{"formula": "O interstitial near the amorphous Al2O3/amorphous InGaZnO4 interface", "case": "site in a-Al2O3 at 5.0 Å from interface no. 2, bound to 1 O in the +2 state and to 3 Al in the -2 state", "xc": "r2SCAN meta-GGA", "remark": "one site in one model; a metastable level in HSE06; the glass itself may hold the carrier; not converged with the cell's size; its depth differs with its charge; the same calculation in HSE06 missed its lab check", "0/-1 trap level above the valence band edge of amorphous InGaZnO4 [eV]": 1.30, "-1/-2 trap level above the valence band edge of amorphous InGaZnO4 [eV]": 1.15}
{"formula": "Cu replacing Ga near the interface of an amorphous SiO2 layer on amorphous InGaZnO4", "case": "distance from interface 1 into the amorphous InGaZnO4: 2.8 Å", "xc": "r2SCAN meta-GGA", "remark": "one site in one model; a metastable level in HSE06; the glass itself may hold the carrier; involves a charge at which the stack's own anions bond to each other", "+1/0 trap level above the valence band edge of amorphous InGaZnO4 [eV]": 0.01}
{"formula": "C_O with added H near the a-HfO2/a-InGaZnO4 interface", "case": "distance from interface 1 into the amorphous InGaZnO4: 0.9 Å", "xc": "r2SCAN meta-GGA", "remark": "one site in one model; one charge is only metastable; includes a wider rearrangement of the stack; the same calculation in HSE06 missed its lab check", "+1/0 trap level above the valence band edge of amorphous InGaZnO4 [eV]": 2.67}